Simulation summary

According to AMSET without the carriers' screening of phonons (r2SCAN's bands fitted to HSE06's, with spin-orbit coupling), thallium bismuth selenide (space group R-3m, No. 166) has a μe (AMSET, 600 K) of 92 cm²/Vs, an AMSET-calculated power factor (PF) at 600 K, maximised over electron concentration of 13.6 μW/(cm K²), a S (AMSET, ne = 10¹⁹ cm⁻³, T = 600 K) of -225 uV/K, a maximum figure of merit zT under electron doping at 600 K using an assumed lattice thermal conductivity of 0.43, an AMSET-calculated n-type mobility at 600 K along the axis with the second-highest mobility of 101 cm²/Vs and an electron POP scattering rate at 600 K (undoped crystal) of 103.7 per ps. At the AMSET without the carriers' screening of phonons (r2SCAN's bands fitted to HSE06's, with spin-orbit coupling) level, Mg5SeS4 (space group I4/m, No. 87) (temperature: 600, bands: hse06, carriers: electrons, doping: 19) shows a μe (AMSET, 600 K) of 23 cm²/Vs, an AMSET-calculated n-type mobility at 600 K along the axis with the second-highest mobility of 23 cm²/Vs, a fraction of electron scattering due to polar phonons in the pure crystal at 600 K of 99 %, an electron POP scattering rate at 600 K (undoped crystal) of 217.6 per ps, an electron drift mobility μ computed using AMSET at a carrier density of 10¹⁹ cm⁻³ and 600 K of 21 cm²/Vs and an electrical conductivity at an electron concentration of 10¹⁹ cm⁻³ and 600 K (AMSET) of 33 S/cm. At the AMSET, without screening, in r2SCAN with spin-orbit coupling level, CaIr2P2 (space group P3221) (temperature: 600, carriers: electrons, doping: 19) shows a μe (AMSET, 600 K) of 27 cm²/Vs, a S (AMSET, ne = 10¹⁹ cm⁻³, T = 600 K) of -231 uV/K and an AMSET-calculated power factor (PF) at 600 K, maximised over electron concentration of 72.3 μW/(cm K²). At the AMSET without the carriers' screening of phonons (r2SCAN's bands fitted to HSE06's, with spin-orbit coupling) level, BeHg2Te3 (space group Cmc21, No. 36) shows a μe (AMSET, 600 K) of 279 cm²/Vs, a S (AMSET, ne = 10¹⁹ cm⁻³, T = 600 K) of -116 uV/K, an AMSET-calculated n-type mobility at 600 K along the axis with the second-highest mobility of 276 cm²/Vs, an electron POP scattering rate at 600 K (undoped crystal) of 58.2 per ps, a fraction of electron scattering due to polar phonons in the pure crystal at 600 K of 96 % and a ratio of the maximum n-type power factor along the best axis to the worst-axis power factor at the same carrier concentration (AMSET, 600 K) of 2.5. At the AMSET without the carriers' screening of phonons (r2SCAN's bands fitted to HSE06's, with spin-orbit coupling) level, stannite GaZn2CuS4 shows a μe (AMSET, 600 K) of 107 cm²/Vs, an AMSET-calculated power factor (PF) at 600 K, maximised over electron concentration of 4.6 μW/(cm K²), a S (AMSET, ne = 10¹⁹ cm⁻³, T = 600 K) of -192 uV/K, a maximum figure of merit zT under electron doping at 600 K using an assumed lattice thermal conductivity of 0.23, an AMSET-calculated n-type mobility at 600 K along the axis with the second-highest mobility of 105 cm²/Vs and an electron POP scattering rate at 600 K (undoped crystal) of 68.9 per ps. At the AMSET without the carriers' screening of phonons (r2SCAN's bands fitted to HSE06's, with spin-orbit coupling) level, Cu2HgSiTeS3 (space group Cm) shows a μe (AMSET, 600 K) of 65 cm²/Vs, a S (AMSET, ne = 10¹⁹ cm⁻³, T = 600 K) of -245 uV/K, an AMSET-calculated n-type mobility at 600 K along the axis with the second-highest mobility of 69 cm²/Vs, an electron POP scattering rate at 600 K (undoped crystal) of 101.1 per ps, a fraction of electron scattering due to polar phonons in the pure crystal at 600 K of 92 % and a ratio of the maximum n-type power factor along the best axis to the worst-axis power factor at the same carrier concentration (AMSET, 600 K) of 2.9. At the AMSET without the carriers' screening of phonons (r2SCAN's bands fitted to HSE06's, with spin-orbit coupling) level, GaLa2N3 (space group C2/c, No. 15) shows a μe (AMSET, 600 K) of 6 cm²/Vs, an AMSET-calculated power factor (PF) at 600 K, maximised over electron concentration of 6.5 μW/(cm K²), a S (AMSET, ne = 10¹⁹ cm⁻³, T = 600 K) of -420 uV/K, a maximum figure of merit zT under electron doping at 600 K using an assumed lattice thermal conductivity of 0.28, an AMSET-calculated n-type mobility at 600 K along the axis with the second-highest mobility of 7 cm²/Vs and an electron POP scattering rate at 600 K (undoped crystal) of 256.7 per ps. According to AMSET without the carriers' screening of phonons (r2SCAN's bands fitted to HSE06's, with spin-orbit coupling), HfMgLi2S4 (space group C2/m, No. 12) (temperature: 600, bands: hse06, carriers: electrons, doping: 19) has a μe (AMSET, 600 K) of 9 cm²/Vs, an AMSET-calculated n-type mobility at 600 K along the axis with the second-highest mobility of 5 cm²/Vs, a fraction of electron scattering due to polar phonons in the pure crystal at 600 K of 97 %, an electron POP scattering rate at 600 K (undoped crystal) of 331.1 per ps, an electron drift mobility μ computed using AMSET at a carrier density of 10¹⁹ cm⁻³ and 600 K of 9 cm²/Vs and an electrical conductivity at an electron concentration of 10¹⁹ cm⁻³ and 600 K (AMSET) of 14 S/cm. At the AMSET without the carriers' screening of phonons (r2SCAN's bands fitted to HSE06's, with spin-orbit coupling) level, Li2GeSe3 (space group Cmc21, No. 36) shows a μe (AMSET, 600 K) of 9 cm²/Vs, an AMSET-calculated power factor (PF) at 600 K, maximised over electron concentration of 5.6 μW/(cm K²), a S (AMSET, ne = 10¹⁹ cm⁻³, T = 600 K) of -427 uV/K, a maximum figure of merit zT under electron doping at 600 K using an assumed lattice thermal conductivity of 0.30, an AMSET-calculated n-type mobility at 600 K along the axis with the second-highest mobility of 8 cm²/Vs and an electron POP scattering rate at 600 K (undoped crystal) of 211.4 per ps. According to AMSET without the carriers' screening of phonons (r2SCAN's bands fitted to HSE06's, with spin-orbit coupling), Sc4SeS5 (space group C2/m, No. 12) has a μe (AMSET, 600 K) of 17 cm²/Vs, an AMSET-calculated power factor (PF) at 600 K, maximised over electron concentration of 5.3 μW/(cm K²), a S (AMSET, ne = 10¹⁹ cm⁻³, T = 600 K) of -336 uV/K, a maximum figure of merit zT under electron doping at 600 K using an assumed lattice thermal conductivity of 0.27, an AMSET-calculated n-type mobility at 600 K along the axis with the second-highest mobility of 25 cm²/Vs and an electron POP scattering rate at 600 K (undoped crystal) of 207.9 per ps. At the AMSET without the carriers' screening of phonons (r2SCAN's bands fitted to HSE06's, with spin-orbit coupling) level, AgCd2AlSe2S2 (space group Cm) shows a μe (AMSET, 600 K) of 59 cm²/Vs, an AMSET-calculated power factor (PF) at 600 K, maximised over electron concentration of 3.5 μW/(cm K²), a S (AMSET, ne = 10¹⁹ cm⁻³, T = 600 K) of -201 uV/K, a maximum figure of merit zT under electron doping at 600 K using an assumed lattice thermal conductivity of 0.18, an AMSET-calculated n-type mobility at 600 K along the axis with the second-highest mobility of 58 cm²/Vs and an electron POP scattering rate at 600 K (undoped crystal) of 120.9 per ps. According to AMSET without the carriers' screening of phonons (r2SCAN's bands fitted to HSE06's, with spin-orbit coupling), tin disulfide (space group Fd-3m, No. 227) has a μe (AMSET, 600 K) of 18 cm²/Vs, an AMSET-calculated power factor (PF) at 600 K, maximised over electron concentration of 11.4 μW/(cm K²), a S (AMSET, ne = 10¹⁹ cm⁻³, T = 600 K) of -377 uV/K, a maximum figure of merit zT under electron doping at 600 K using an assumed lattice thermal conductivity of 0.44, an AMSET-calculated n-type mobility at 600 K along the axis with the second-highest mobility of 18 cm²/Vs and an electron POP scattering rate at 600 K (undoped crystal) of 206.9 per ps. At the AMSET without the carriers' screening of phonons (r2SCAN's bands fitted to HSE06's, with spin-orbit coupling) level, α-germanium selenide shows a μe (AMSET, 600 K) of 54 cm²/Vs, an AMSET-calculated power factor (PF) at 600 K, maximised over electron concentration of 43.9 μW/(cm K²), a S (AMSET, ne = 10¹⁹ cm⁻³, T = 600 K) of -421 uV/K, a maximum figure of merit zT under electron doping at 600 K using an assumed lattice thermal conductivity of 1.33, an AMSET-calculated n-type mobility at 600 K along the axis with the second-highest mobility of 35 cm²/Vs and an electron POP scattering rate at 600 K (undoped crystal) of 79.5 per ps. According to AMSET, without screening, in r2SCAN with spin-orbit coupling, HfZnN2 (space group P3m1, No. 156) (temperature: 600, carriers: electrons, doping: 19) has a μe (AMSET, 600 K) of 8 cm²/Vs, a S (AMSET, ne = 10¹⁹ cm⁻³, T = 600 K) of -550 uV/K and an AMSET-calculated power factor (PF) at 600 K, maximised over electron concentration of 24.5 μW/(cm K²). At the AMSET, without screening, in r2SCAN with spin-orbit coupling level, CdMgSi2P4 (space group I-4, No. 82) (temperature: 600, carriers: electrons, doping: 19) shows a μe (AMSET, 600 K) of 87 cm²/Vs, a S (AMSET, ne = 10¹⁹ cm⁻³, T = 600 K) of -285 uV/K and an AMSET-calculated power factor (PF) at 600 K, maximised over electron concentration of 22.9 μW/(cm K²). At the AMSET without the carriers' screening of phonons (r2SCAN's bands fitted to HSE06's, with spin-orbit coupling) level, AgSbTeO6 (space group P-31c, No. 163) shows a μe (AMSET, 600 K) of 18 cm²/Vs, an AMSET-calculated power factor (PF) at 600 K, maximised over electron concentration of 2.2 μW/(cm K²), a S (AMSET, ne = 10¹⁹ cm⁻³, T = 600 K) of -248 uV/K, a maximum figure of merit zT under electron doping at 600 K using an assumed lattice thermal conductivity of 0.11, an AMSET-calculated n-type mobility at 600 K along the axis with the second-highest mobility of 21 cm²/Vs and an electron POP scattering rate at 600 K (undoped crystal) of 258.2 per ps. According to AMSET without the carriers' screening of phonons (r2SCAN's bands fitted to HSE06's, with spin-orbit coupling), RuBiTe (space group P21/c, No. 14) has a μe (AMSET, 600 K) of 48 cm²/Vs, an AMSET-calculated power factor (PF) at 600 K, maximised over electron concentration of 42.1 μW/(cm K²), a S (AMSET, ne = 10¹⁹ cm⁻³, T = 600 K) of -411 uV/K, a maximum figure of merit zT under electron doping at 600 K using an assumed lattice thermal conductivity of 1.07, an AMSET-calculated n-type mobility at 600 K along the axis with the second-highest mobility of 62 cm²/Vs and an electron POP scattering rate at 600 K (undoped crystal) of 41.1 per ps. At the AMSET without the carriers' screening of phonons (r2SCAN's bands fitted to HSE06's, with spin-orbit coupling) level, AlScCO (space group P63mc, No. 186) shows a μe (AMSET, 600 K) of 23 cm²/Vs, an AMSET-calculated power factor (PF) at 600 K, maximised over electron concentration of 19.3 μW/(cm K²), a S (AMSET, ne = 10¹⁹ cm⁻³, T = 600 K) of -423 uV/K, a maximum figure of merit zT under electron doping at 600 K using an assumed lattice thermal conductivity of 0.69, an AMSET-calculated n-type mobility at 600 K along the axis with the second-highest mobility of 31 cm²/Vs and an electron POP scattering rate at 600 K (undoped crystal) of 116.8 per ps. At the AMSET without the carriers' screening of phonons (r2SCAN's bands fitted to HSE06's, with spin-orbit coupling) level, Al2GeTe (space group I-42d, No. 122) shows a μe (AMSET, 600 K) of 98 cm²/Vs, an AMSET-calculated power factor (PF) at 600 K, maximised over electron concentration of 31.1 μW/(cm K²), a S (AMSET, ne = 10¹⁹ cm⁻³, T = 600 K) of -370 uV/K, a maximum figure of merit zT under electron doping at 600 K using an assumed lattice thermal conductivity of 1.06, an AMSET-calculated n-type mobility at 600 K along the axis with the second-highest mobility of 106 cm²/Vs and an electron POP scattering rate at 600 K (undoped crystal) of 40.5 per ps. According to AMSET without the carriers' screening of phonons (r2SCAN's bands fitted to HSE06's, with spin-orbit coupling), GaMg2AgSe4 (space group Pmn21, No. 31) (temperature: 600, bands: hse06, carriers: electrons, doping: 19) has a μe (AMSET, 600 K) of 90 cm²/Vs, an AMSET-calculated n-type mobility at 600 K along the axis with the second-highest mobility of 92 cm²/Vs, a fraction of electron scattering due to polar phonons in the pure crystal at 600 K of 96 %, an electron POP scattering rate at 600 K (undoped crystal) of 95.8 per ps, an electron drift mobility μ computed using AMSET at a carrier density of 10¹⁹ cm⁻³ and 600 K of 68 cm²/Vs and an electrical conductivity at an electron concentration of 10¹⁹ cm⁻³ and 600 K (AMSET) of 109 S/cm. At the AMSET without the carriers' screening of phonons (r2SCAN's bands fitted to HSE06's, with spin-orbit coupling) level, Cu2SrGeSe4 (space group Ama2, No. 40) shows a μe (AMSET, 600 K) of 18 cm²/Vs, an AMSET-calculated power factor (PF) at 600 K, maximised over electron concentration of 9.3 μW/(cm K²), a S (AMSET, ne = 10¹⁹ cm⁻³, T = 600 K) of -381 uV/K, a maximum figure of merit zT under electron doping at 600 K using an assumed lattice thermal conductivity of 0.42, an AMSET-calculated n-type mobility at 600 K along the axis with the second-highest mobility of 22 cm²/Vs and an electron POP scattering rate at 600 K (undoped crystal) of 150.6 per ps. At the AMSET, without screening, in r2SCAN with spin-orbit coupling level, cinnabar-type mercury selenide (temperature: 600, carriers: electrons, doping: 19) shows a μe (AMSET, 600 K) of 24 cm²/Vs, a S (AMSET, ne = 10¹⁹ cm⁻³, T = 600 K) of -305 uV/K and an AMSET-calculated power factor (PF) at 600 K, maximised over electron concentration of 7.1 μW/(cm K²). At the AMSET without the carriers' screening of phonons (r2SCAN's bands fitted to HSE06's, with spin-orbit coupling) level, BiAlCdTe (space group R3m, No. 160) shows a μe (AMSET, 600 K) of 3404 cm²/Vs, a S (AMSET, ne = 10¹⁹ cm⁻³, T = 600 K) of -64 uV/K, an AMSET-calculated n-type mobility at 600 K along the axis with the second-highest mobility of 4306 cm²/Vs, an electron POP scattering rate at 600 K (undoped crystal) of 12.6 per ps, a fraction of electron scattering due to polar phonons in the pure crystal at 600 K of 92 % and an electrical conductivity at an electron concentration of 10¹⁹ cm⁻³ and 600 K (AMSET) of 1180 S/cm. At the AMSET without the carriers' screening of phonons (r2SCAN's bands fitted to HSE06's, with spin-orbit coupling) level, AlAg2BSe4 (space group I-4, No. 82) shows a μe (AMSET, 600 K) of 133 cm²/Vs, a S (AMSET, ne = 10¹⁹ cm⁻³, T = 600 K) of -175 uV/K, an AMSET-calculated n-type mobility at 600 K along the axis with the second-highest mobility of 126 cm²/Vs, an electron POP scattering rate at 600 K (undoped crystal) of 65.1 per ps, a fraction of electron scattering due to polar phonons in the pure crystal at 600 K of 90 % and an electrical conductivity at an electron concentration of 10¹⁹ cm⁻³ and 600 K (AMSET) of 158 S/cm. At the AMSET without the carriers' screening of phonons (r2SCAN's bands fitted to HSE06's, with spin-orbit coupling) level, Bi2Sr2Te5 (space group P-3m1, No. 164) shows a μe (AMSET, 600 K) of 70 cm²/Vs, an AMSET-calculated power factor (PF) at 600 K, maximised over electron concentration of 1.9 μW/(cm K²), a S (AMSET, ne = 10¹⁹ cm⁻³, T = 600 K) of -143 uV/K, a maximum figure of merit zT under electron doping at 600 K using an assumed lattice thermal conductivity of 0.10, an AMSET-calculated n-type mobility at 600 K along the axis with the second-highest mobility of 102 cm²/Vs and an electron POP scattering rate at 600 K (undoped crystal) of 125.7 per ps. According to AMSET without the carriers' screening of phonons (r2SCAN's bands fitted to HSE06's, with spin-orbit coupling), MgAg2GeO4 (space group Pc, No. 7) (temperature: 600, bands: hse06, carriers: electrons, doping: 19) has a μe (AMSET, 600 K) of 18 cm²/Vs, an AMSET-calculated n-type mobility at 600 K along the axis with the second-highest mobility of 19 cm²/Vs, a fraction of electron scattering due to polar phonons in the pure crystal at 600 K of 95 %, an electron POP scattering rate at 600 K (undoped crystal) of 252.0 per ps, an electron drift mobility μ computed using AMSET at a carrier density of 10¹⁹ cm⁻³ and 600 K of 16 cm²/Vs and an electrical conductivity at an electron concentration of 10¹⁹ cm⁻³ and 600 K (AMSET) of 26 S/cm. According to AMSET without the carriers' screening of phonons (r2SCAN's bands fitted to HSE06's, with spin-orbit coupling), beta-gallium selenide (space group P63/mmc, No. 194) has a μe (AMSET, 600 K) of 57 cm²/Vs, an AMSET-calculated power factor (PF) at 600 K, maximised over electron concentration of 46.7 μW/(cm K²), a S (AMSET, ne = 10¹⁹ cm⁻³, T = 600 K) of -448 uV/K, a maximum figure of merit zT under electron doping at 600 K using an assumed lattice thermal conductivity of 1.47, an AMSET-calculated n-type mobility at 600 K along the axis with the second-highest mobility of 61 cm²/Vs and an electron POP scattering rate at 600 K (undoped crystal) of 75.1 per ps. According to AMSET without the carriers' screening of phonons (r2SCAN's bands fitted to HSE06's, with spin-orbit coupling), Ga2Ag2TeS3 (space group C2, No. 5) has a μe (AMSET, 600 K) of 117 cm²/Vs, an AMSET-calculated power factor (PF) at 600 K, maximised over electron concentration of 4.8 μW/(cm K²), a S (AMSET, ne = 10¹⁹ cm⁻³, T = 600 K) of -179 uV/K, a maximum figure of merit zT under electron doping at 600 K using an assumed lattice thermal conductivity of 0.24, an AMSET-calculated n-type mobility at 600 K along the axis with the second-highest mobility of 114 cm²/Vs and an electron POP scattering rate at 600 K (undoped crystal) of 71.2 per ps. At the AMSET without the carriers' screening of phonons (r2SCAN's bands fitted to HSE06's, with spin-orbit coupling) level, MgAg2SiSe4 (space group I-4, No. 82) shows a μe (AMSET, 600 K) of 97 cm²/Vs, an AMSET-calculated power factor (PF) at 600 K, maximised over electron concentration of 4.3 μW/(cm K²), a S (AMSET, ne = 10¹⁹ cm⁻³, T = 600 K) of -184 uV/K, a maximum figure of merit zT under electron doping at 600 K using an assumed lattice thermal conductivity of 0.22, an AMSET-calculated n-type mobility at 600 K along the axis with the second-highest mobility of 94 cm²/Vs and an electron POP scattering rate at 600 K (undoped crystal) of 81.8 per ps. According to AMSET without the carriers' screening of phonons (r2SCAN's bands fitted to HSE06's, with spin-orbit coupling), Al2Te2Se (space group Imm2, No. 44) has a μe (AMSET, 600 K) of 30 cm²/Vs, an AMSET-calculated power factor (PF) at 600 K, maximised over electron concentration of 30.1 μW/(cm K²), a S (AMSET, ne = 10¹⁹ cm⁻³, T = 600 K) of -413 uV/K, a maximum figure of merit zT under electron doping at 600 K using an assumed lattice thermal conductivity of 0.73, an AMSET-calculated n-type mobility at 600 K along the axis with the second-highest mobility of 36 cm²/Vs and an electron POP scattering rate at 600 K (undoped crystal) of 106.5 per ps. According to AMSET without the carriers' screening of phonons (r2SCAN's bands fitted to HSE06's, with spin-orbit coupling), BiSiTe3 (space group P-31m, No. 162) has a μe (AMSET, 600 K) of 126 cm²/Vs, an AMSET-calculated power factor (PF) at 600 K, maximised over electron concentration of 4.9 μW/(cm K²), a S (AMSET, ne = 10¹⁹ cm⁻³, T = 600 K) of -178 uV/K, a maximum figure of merit zT under electron doping at 600 K using an assumed lattice thermal conductivity of 0.24, an AMSET-calculated n-type mobility at 600 K along the axis with the second-highest mobility of 176 cm²/Vs and an electron POP scattering rate at 600 K (undoped crystal) of 73.2 per ps. At the AMSET without the carriers' screening of phonons (r2SCAN's bands fitted to HSE06's, with spin-orbit coupling) level, Na2ZrS3 (space group C2/m) shows a μe (AMSET, 600 K) of 5 cm²/Vs, an AMSET-calculated power factor (PF) at 600 K, maximised over electron concentration of 4.2 μW/(cm K²), a S (AMSET, ne = 10¹⁹ cm⁻³, T = 600 K) of -412 uV/K, a maximum figure of merit zT under electron doping at 600 K using an assumed lattice thermal conductivity of 0.22, an AMSET-calculated n-type mobility at 600 K along the axis with the second-highest mobility of 5 cm²/Vs and an electron POP scattering rate at 600 K (undoped crystal) of 362.0 per ps.